Computed values

We ran revPBE on a neutral Ga vacancy (V(Ga)) in CaGa₂Sb₂ in R-3m, rhombohedral (supercell size: 35 atoms) and found that its mean density of states in a window of roughly ±0.4 eV centred on EF is 0.240 states/eV per atom.
We ran PBE+D4 on a neutral In-on-Au antisite in LiAuCuIn in F-43m (32-atom cell) and found that its mean density of states in a window of roughly ±0.4 eV centred on EF is 0.265 states/eV per atom.
When Zn₃InSe₃S in P4/mmm, tetragonal is calculated with DFT-LDA, the mean density of states in a window of roughly ±0.4 eV centred on EF is 0.120 states/eV per atom and the ω_max(Γ) of the simulation cell is 273.7 cm-1.
When pyrite-type PtBi₂ is calculated with rev-vdW-DF2, the mean density of states in a window of roughly ±0.4 eV centred on EF is 0.327 states/eV per atom.
We ran GGA-PBE on LiB₄Ge in Pmmm, orthorhombic and found that its mean density of states in a window of roughly ±0.4 eV centred on EF is 0.263 states/eV per atom.
When Sb incorporated on the W sublattice (Sb(W)) in TaWSSe₃ in P3m1, trigonal (substitution level 1/4) is calculated with rVV10, the mean density of states in a window of roughly ±0.4 eV centred on EF is 0.481 states/eV per atom.
When Li2Sn5 in P4/mbm is calculated with r²SCAN (remark: doubtful), the mean density of states in a window of roughly ±0.4 eV centred on EF is 0.314 states/eV per atom.
We ran GGA-PBE on W incorporated on the Ti sublattice (W(Ti)) in TiNbCN in P3m1, trigonal (substitution level 1/9) and found that its mean density of states in a window of roughly ±0.4 eV centred on EF is 0.340 states/eV per atom.
We ran GGA-PBEsol on a neutral N vacancy (Vac(N)) (next to 2 Nb and 4 V) in NbVN₂ in Pmma, orthorhombic (supercell size: 32 atoms) and found that its mean density of states in a window of roughly ±0.4 eV centred on EF is 0.465 states/eV per atom.
We ran GGA-PBE on Sn incorporated on the Sb sublattice (Sn(Sb)) in In₂SbBi in P4mm, tetragonal (doped with 12.5% tin) and found that its mean density of states in a window of roughly ±0.4 eV centred on EF is 0.348 states/eV per atom.
We ran DFT-LDA on a neutral Hf vacancy (V(Hf)) in HfTaC₂ in P4/mmm, tetragonal (supercell size: 32 atoms) and found that its mean density of states in a window of roughly ±0.4 eV centred on EF is 0.254 states/eV per atom.
When Fe incorporated on the Ni sublattice (Fe(Ni)) (site 2 of 2) in CoNi₃Si₈ in Pmmm, orthorhombic (substitution level 1/6) is calculated with DFT-LDA (remark: doubtful), the mean density of states in a window of roughly ±0.4 eV centred on EF is 0.198 states/eV per atom.
We ran GGA-PBEsol on Cu incorporated on the Ni sublattice (Cu(Ni)) (site 6 of 6) in PtNi₃Ge₂Si₂ in Pm, monoclinic (doped with 16.7% copper) and found that its mean density of states in a window of roughly ±0.4 eV centred on EF is 0.327 states/eV per atom.
When Sc substituting for Zr (site 1 of 2) in a sheet of HfZr2TaS8 (1 in 4) is calculated with GGA-PBE, the mean density of states in a window of roughly ±0.4 eV centred on EF is 0.190 states/eV per atom.
When Bi incorporated on the Sn sublattice (Bi(Sn)) in GeSi₂C₂Sn in I-4m2, tetragonal (substitution level 1/5) is calculated with GGA-PBE, the mean density of states in a window of roughly ±0.4 eV centred on EF is 0.177 states/eV per atom.
When S incorporated on the N sublattice (S(N)) (site 2 of 2) in Zr₄CN₃ in C2/m, monoclinic (doped with 8.33% sulfur) is calculated with DFT-LDA (remark: doubtful: the average over energy may be far from the value at the Fermi level itself, and can even change the other way), the mean density of states in a window of roughly ±0.4 eV centred on EF is 0.285 states/eV per atom.